First-principles data

With rev-vdW-DF2//r2SCAN+rVV10, we obtain for the reaction O-InMe2* + tBuOH → O-InMe(OtBu)* + CH4 (co-reactant's ligand exchange; following O-H* + InMe3 → O-InMe2* + CH4; the grafted In is bonded to one O and one OH of the surface) on OH-terminated α-cristobalite SiO₂(101) with 4.9 OH nm⁻² as single silanols (periodic cell with a 1.63 nm² cross section) (remark: r2SCAN+rVV10 missed its lab check on barriers) an intrinsic activation energy (adsorbed state to transition state) of 1.25 eV, a ΔETS (vs. separated reactants) of 0.28 eV and a reverse barrier from the adsorbed products of 1.48 eV.

Calculations on an O vacancy near the interface of orthorhombic HfO2(100) on amorphous SiO2 (1.9 Å into the amorphous SiO2 from interface 1, total charge 0, reaction: Si-Si + H2 → Si-H + H-Si) with RPBE (remark: one path at one site in one model; may include a change elsewhere in the stack; the products have a lower arrangement; not checked against measurements) yield an Ea,rev of 1.78 eV and a ΔE_rxn of 0.72 eV.

Calculations on the band of the bend of OH bonded to three La (the highest in wavenumber of 3 such; one mode per cell) at the reacting site after the step O-H* + HfCl4 → O-HfCl3* + HCl on (0001)-oriented hexagonal La₂O₃ with a hydroxylated surface (OH coverage: 10.0 nm⁻²) (lateral cell size 1.2 nm²) with rev-vdW-DF2 (remark: not checked against measurements; one of several forms of this termination; the product may have lower forms) yield an integrated IR absorption intensity per cell, polarised along the surface normal of 0.2 km/mol.

Calculations on an O atom (bonded to 1 In and 2 Ga; 2.94 Å from the defect) at an O vacancy holding one H (charge -1; as H on metal; the missing O was bonded to 2 In and 1 Ga; nearest metals In at 1.6 Å, Ga at 1.8 Å, In at 2.5 Å, Ga at 3.1 Å and Ga at 3.3 Å) in a-InGaO (In:Ga = 1:2) with DFT-r2SCAN (remark: such values missed their lab check; a learned potential made the glass; metals trap two of the electrons, and in HSE06 such forms are almost never as stable as charge +1) yield a ¹⁷O QCC (C_Q) of 5.55 MHz and an electric field gradient asymmetry parameter of 0.21.

With DFT-r2SCAN, we obtain for P on C's site next to Si on C's site in 4H-SiC in P63mc (4H polytype, charge +1, Cs symmetry, atom: the defect's Si, with 4 Si as neighbours) a highest local vibrational mode (LVM) frequency with only this atom allowed to move of 543 1/cm, an Einstein wavenumber along the intermediate principal axis (all other atoms fixed) of 523 1/cm and a ν̃_E (softest axis, all other atoms fixed) of 495 1/cm.

With DFT-HSE06, we obtain for a Hf atom (bonded to 6 O at 2.06 to 2.42 Å; 2.1 Å from the defect's centre; 6.8 Å into the amorphous HfO2 from the interface) at an O vacancy (charge 0; 5.3 Å into the amorphous HfO2 from the interface) in a stack of HfO₂ layer on the (001) surface of silicon (remark: one small model of the interface) a Hf IAO charge (ground state) of 1.41 e.

Calculations on an O atom (bonded to 2 Ga and 1 Zn; 3.07 Å from the defect) at an O vacancy with one H 2.1 Å away (charge -1; as H on metal; the missing O was bonded to 2 In and 1 Ga; the metals nearest to the vacant site are Ga at 1.5 Å, In at 1.7 Å, In at 2.3 Å, Ga at 3.8 Å and In at 3.9 Å) in amorphous In-Ga-Zn oxide (In:Ga:Zn = 2:1:1) with DFT-r2SCAN (remark: not checked against measurements; a learned potential made the glass; metals trap two of the electrons, and in HSE06 such forms are almost never as stable as charge +1; without the cell's charged background, about 0.2 eV higher per unit of positive charge; with the core hole its sign may differ) yield a ΔEB(O 1s, initial state) with respect to the pristine-film O average of 0.17 eV and a defect-induced initial-state shift in the O 1s binding energy of the same atom of -0.18 eV.

With HSE06 (partly with r2SCAN force constants) + T-matrix and Boltzmann transport, we obtain for a Co interstitial (Coᵢ) in α-germanium (1 × 10^20 defects per cm^3, each with charge +1 and 2 unpaired electrons, no phonon scattering by free carriers) (remark: the same calculation in r2SCAN missed its lab check on dopants that give free carriers; leaves out scattering by the defect's spin or reorientation) a reduction in lattice thermal conductivity at 300 K of 19 % and an additional thermal resistivity at 300 K of 3.6 m K/kW.

Calculations on Al substituting for Ti at the Σ5 (210)[001] symmetric tilt grain boundary in rock-salt TiN (substituting for Ti 1.0 Å from the boundary plane, one solute atom per 0.80 nm²) with DFT-r2SCAN (remark: not checked against measurements) yield a segregation energy relative to a substitutional site in bulk TiN (negative = favorable segregation) of -0.04 eV.

With DFT-r2SCAN, we obtain for W on Ga's site with added H near the interface of amorphous Al2O3 on β-Ga2O3(-201) (2.3 Å from interface 1 on the β-Ga₂O₃ side) (remark: one site in one model; not checked against measurements) a binding energy of H relative to a free H atom (positive if bound), charge state 0 before and after binding of 1.47 eV.

With r2SCAN+rVV10//rev-vdW-DF2, we obtain for cleavage of AlH(CH₃)₂* into Al(CH₃)₂* + H* on a RuAl(100) slab terminated by Al and pre-covered by 2.5 acac per nm² (1.61 nm² cell, acac: acetylacetonate) (remark: the same calculation in rev-vdW-DF2 missed its lab check on clean surfaces' barriers; the barrier may be too high, as the path starts above the reactants' lowest state; the layer rearranges into a higher form than its reference, and a lower one may exist) an activation energy from the adsorbed reactant of 1.83 eV, a reverse activation barrier from the separately adsorbed products of 1.54 eV and an apparent activation energy relative to the gas-phase reactant of -0.13 eV.

With harmonic transition-state theory on rev-vdW-DF2, we obtain for the reaction COH* → OH* + C* on Al/Cu-terminated η2-CuAl(001) (axes b < c < a) (remark: this method missed its lab check on barriers) a log10 of the forward rate coefficient in s⁻¹ at 200 °C of 12.3, a log10 of the forward rate coefficient in s⁻¹ at 300 °C of 12.5, a log10 of the forward rate coefficient in s⁻¹ at 400 °C of 12.6 and a base-10 logarithm of the per-site reverse rate constant in s⁻¹ at 300 °C and unit coverages of -2.0.

With DFT-r2SCAN, we obtain for an O atom (bonded to 2 In, 1 Ga and 1 Zn; 2.75 Å from the defect) at interstitial H (charge -1; as H on metal; nearest metals In at 1.9 Å, In at 2.5 Å, In at 2.5 Å, Zn at 2.5 Å and Ga at 2.7 Å) in non-crystalline In–Ga–Zn oxide with [In]:[Ga]:[Zn] = 2:1:3 (remark: not checked against measurements; a learned potential made the glass; usually not the lowest form at this charge; without the cell's charged background, about 0.2 eV higher per unit of positive charge; with the core hole its sign may differ) a ΔEB(O 1s, initial state) with respect to the pristine-film O average of -0.10 eV and a defect-induced initial-state shift in the O 1s binding energy of the same atom of -0.22 eV.

Calculations on Y on the Zr site next to a H interstitial (Y_{Zr}–Hᵢ) in HZO in Pc (polar orthorhombic phase, Hf and Zr in alternate (001) planes, charge -1, spin 1/2, about C1 symmetry, nucleus: Zr with 7 O at 2.04 to 2.31 Å, 3.55 Å from the atom with the most spin) with PBEsol on HSE06 geometries (remark: hardly checked against measurements for such a metal; this charge is never the stable one; the orbital term is left out, and may be large; the isotropic part lacks core polarization) yield an axial hyperfine parameter b of ⁹¹Zr (defined by A∥ = a + 2b) of -0.79 MHz.

Calculations on Ir on the Ti site (IrTi) in rutile (titanium dioxide) (total magnetic moment 3 μB for q = +2 and 2 μB for q = +1) with DD-r2SCAN (remark: depends on the cell's size; the host also self-traps holes; such barriers missed their lab check, and real ones can be far lower) yield a Marcus-theory energy barrier to hole capture, initial charge +1 of 0.02 eV.

Calculations on the reaction Ti(cyclo[CCHCHCHCH])Cl3* → TiCl3* + cyclo[CCHCHCHCH]* on Si-terminated C49-TiSi2(021) (axes a < c < b) with harmonic transition-state theory on optB88-vdW//rev-vdW-DF2 (remark: the same calculation in rev-vdW-DF2 missed its lab check on barriers; the surface itself rearranges; the saddle has no imaginary mode on a rigid slab; a much lower path may exist; DFT didn't follow the whole path) yield a base-10 logarithm of the per-site reverse rate constant in s⁻¹ at 300 °C and unit coverages of 4.9.

Calculations on CH₃F adsorbed on the Ir(100) surface with r2SCAN+rVV10//rev-vdW-DF2 (remark: the same calculation in rev-vdW-DF2 missed its lab check on binding energies) yield a harmonic Gibbs free energy of adsorption at 10 Pa and 200 °C of 0.64 eV, a harmonic Gibbs free energy of adsorption at 10 Pa and 300 °C of 0.83 eV and a harmonic Gibbs free energy of adsorption at 10 Pa and 400 °C of 1.02 eV.

With DFT-PBEsol, we obtain for the band of the symmetric C-H stretch of CH3 bonded to N (4 modes per cell) at the reacting site after the step Ti(NMe2)4 → Ti(NMe2)3* + NMe2* on bare Ru(0001) (1.0 nm² cell) (remark: such values missed their lab check in r2SCAN+rVV10; the product may have lower forms) an intensity-weighted band centre (harmonic) of 2842 1/cm.

With r2SCAN on HSE06 geometries, we obtain for In on Ga's site next to Zn on Ga's site in beta-Ga2O3 in C2/m (charge 0, spin 1/2, on the Ga site with 4 O at a mean 1.84 Å and the Ga site with 6 O at a mean 2.00 Å, about Cs symmetry, nucleus: O with 2 Ga at 1.80 to 1.88 Å and 1 Zn at 1.88 Å, 2.98 Å from the atom with the most spin, mean of 2 alike) (remark: in a test radical the isotropic part was over 25% off the all-electron value) a Fermi contact hyperfine coupling a_iso of ¹⁷O of -5.31 MHz and an axial component of the ¹⁷O hyperfine tensor, (A∥ − A_iso)/2 of -6.71 MHz.

Calculations on an In atom (with a share of the trapped electrons; neighbours O at 2.12, 2.14, 2.16 and 2.42 Å; nearest metal Ga at 2.80 Å; 2.63 Å from the defect) at interstitial H (charge -1; as a hydroxyl; nearest metals Zn at 2.4 Å, Zn at 2.5 Å, In at 2.6 Å, Ga at 2.9 Å and Ga at 3.3 Å) in non-crystalline In–Ga–Zn oxide with [In]:[Ga]:[Zn] = 2:3:1 with DFT-r2SCAN (remark: such values missed their lab check, which had only other elements; a learned potential made the glass; metals trap two of the electrons, and in HSE06 such forms are almost never as stable as charge +1; includes a lasting rearrangement of the glass) yield a ¹¹⁵In nuclear quadrupole coupling constant (C_Q) of -152 MHz and an electric field gradient asymmetry parameter of 0.28.

Calculations on the reaction Co(EtCp)2* + H* → Co(EtCp)* + EtCpH* on Co/Si-terminated CoSi2(110) (EtCpH: 1-ethylcyclopentadiene) with optB88-vdW//rev-vdW-DF2 (remark: this method puts whole depositions too far uphill) yield an energy of reaction with all species adsorbed separately of -1.77 eV.

Calculations on substitutional W (WSi) in silicon-I (charge -1, spin 1/2, about D2d symmetry, nucleus: W with 4 Si at 2.41 Å, part of the defect and with the most spin) with r2SCAN on HSE06 geometries (remark: transition-metal guests' couplings missed their lab check; the orbital term is left out, and may be large; the isotropic part lacks core polarization; in a test radical the isotropic part was over 25% off the all-electron value) yield a dipolar hyperfine constant T(¹⁸³W) (A∥ = A_iso + 2T) of 9.17 MHz.

With r2SCAN+rVV10, we obtain for the reaction 1/2 H2(g) → H(surface) on originally pristine wurtzite-type ZnO(101̄0) surface carrying 4.5 H adatoms per nm² (lateral cell area of 1.34 nm²) (remark: not checked against measurements) a mean differential reaction energy over the range from zero to this coverage of -0.35 eV and a coverage-averaged reaction energy, 1.5 nm⁻² → this coverage of -0.37 eV.

Calculations on a shorted capacitor of tetragonal (P4mm) PbTiO3 (001) between Co-ended CoAl(001) electrodes (16 cation planes thick, ending in TiO2 below and PbO above, CsCl-type CoAl strained to fit the film, abrupt single-domain model, polarized toward the top interface) with RPBE on r2SCAN+rVV10 geometries (remark: the same calculation in HSE06 missed its lab check; carriers spilled into the film in r2SCAN+rVV10, so barriers and fields reflect a pinned band edge, not the interface) yield a φBn at the interface where P points from the electrode into the film of 0.71 eV, a Φn (P pointing toward the interface) of -0.21 eV, a p-type SBH (polarization away from the interface) of 1.02 eV and a hole Schottky barrier height with polarization pointing toward the interface of 1.94 eV.

With rev-vdW-DF2, we obtain for atomic Ir adsorbed on Al/Ir-terminated IrAl(110) precovered with 15.6 Al per nm² (simulation cell of 1.02 nm² in the surface plane) (remark: this method missed its lab check on clean surfaces) a ΔE_form vs. Ir(s) of 0.08 eV and an E_ads − E_ads(clean surface), positive if weaker of -1.63 eV.

Calculations on Li on the Mg site next to Li on the Mg site (LiMg–LiMg) in cubic magnesium oxide in Fm3̄m (charge -1, spin 1/2, about C2v symmetry, nucleus: Mg with 6 O at 2.04 to 2.13 Å, 2.1 Å from the atom with the most spin, mean of 2 alike) with DFT-HSE06 (remark: HSE06, which gave the structure, may spread the hole too far; the isotropic part lacks core polarization) yield a ²⁵Mg HFC principal component Aii (smallest in magnitude) of 2.77 MHz, a ²⁵Mg principal hyperfine coupling constant of intermediate magnitude of 4.53 MHz and a largest-magnitude principal value of the ²⁵Mg hyperfine tensor of 4.57 MHz.

With transition-state theory on r2SCAN+rVV10, we obtain for the reaction Si-H + HCl → Si-Cl + H2 of one molecule with one Si-H bond in Si₅₂N₅₆H₁₆ supercell representing Si-rich amorphous SiN:H with 13 at% H (at one 1.48 Å Si–H bond selected for a low transition-state energy, attacked Si coordinated by 1 H and 3 N, leaving H by 1 Si) (remark: not checked against measurements; the glass is a bond-switching model; no tunnelling or back reaction) a pre-exponential factor including the ZPE term at 900 °C (log10 of the value in s⁻¹) of 12.9.

With DFT-r2SCAN, we obtain for an O atom (bonded to 2 Ga and 1 Zn; 3.29 Å from the defect) at interstitial H (charge -1; as H on metal; nearest metals Ga at 1.6 Å, Zn at 1.8 Å, Ga at 2.8 Å, Ga at 2.9 Å and Ga at 3.0 Å) in non-crystalline In–Ga–Zn oxide with [In]:[Ga]:[Zn] = 1:4:1 (remark: such values missed their lab check; a learned potential made the glass; usually not the lowest form at this charge) a ¹⁷O QCC (C_Q) of 4.93 MHz and an electric field gradient asymmetry parameter of 0.56.

With harmonic transition-state theory on optB88-vdW//rev-vdW-DF2, we obtain for splitting of CHNH₂* into NH₂* + CH* on the mixed silicon/titanium-terminated Ti₅Si₃(0001) surface (remark: the same calculation in rev-vdW-DF2 missed its lab check on barriers; the program warned about an electronic state) a log10 of the forward rate coefficient in s⁻¹ at 200 °C of 7.4, a log10 of the forward rate coefficient in s⁻¹ at 300 °C of 8.6, a log10 of the forward rate coefficient in s⁻¹ at 400 °C of 9.4 and a base-10 logarithm of the per-site reverse rate constant in s⁻¹ at 300 °C and unit coverages of -3.0.

With DFT-r2SCAN, we obtain for an O atom (bonded to 3 In; 2.88 Å from the defect) at interstitial H (charge +1; as a hydroxyl; nearest metals In at 2.5 Å, Zn at 2.5 Å, In at 2.6 Å, In at 2.8 Å and In at 3.0 Å) in non-crystalline In–Ga–Zn oxide with [In]:[Ga]:[Zn] = 4:1:1 (remark: such values missed their lab check; a learned potential made the glass) a ¹⁷O QCC (C_Q) of 5.57 MHz and an electric field gradient asymmetry parameter of 0.18.

With ωB97X-D3(BJ), we obtain for the ligand-exchange pathway from SiF₃CH₃ + Al(CH₃)₃ to SiF₂(CH₃)₂ + Al(CH₃)₂F in the gas phase an entropy of activation at 298 K with respect to the free reactants (singlet channel, 1 bar standard state) of -186.8 J/(mol K) and a ΔZPE‡ (singlet, relative to separated reactants) of 8.6 kJ mol⁻¹.

Calculations on a C atom (bonded to 3 H and Pt; C-Pt 2.07 Å) of intact adsorbed Pt(MeCp)Me3 on bare GaN(101̄0) surface (at a coverage of 1.01/nm²) with HSE06 ΔSCF on r2SCAN+rVV10 geometries (remark: not checked against measurements; partly dissociated, with a bond stretched by over 18%; at best metastable, as a reacted form is lower) yield a core-level C 1s binding-energy shift (relative to C bonded to 3 H and Pt in gaseous Pt(MeCp)Me3) of 0.10 eV.